Simulation summary

| formula | case | method | remark | result |
|---|---|---|---|---|
| isolated system of one neutral lithium atom and one neutral germanium atom | lowest-lying electronic state obtained | scalar-relativistic r2SCAN | - | energy of the next electron configuration found above the lowest (1.2 Å apart) 0.93 eV; energy of the next electron configuration found above the lowest (1.3 Å apart) 0.49 eV; energy of the next electron configuration found above the lowest (1.4 Å apart) 0.01 eV; energy of the next electron configuration found above the lowest (1.5 Å apart) 0.44 eV; energy of the next electron configuration found above the lowest (1.6 Å apart) 0.84 eV |
| Si at the Σ7 (321) symmetric tilt boundary with a [-111] tilt axis in fcc rhodium | occupying Rh lattice sites, 3.7 solutes per nm² | DFT (r2SCAN) | the solute changed the boundary's structure | shortest Si-Rh distance 2.31 Å; Bader charge of the Si solute 1.16 e; expansion normal to the boundary, relative to the clean one -0.10 Å |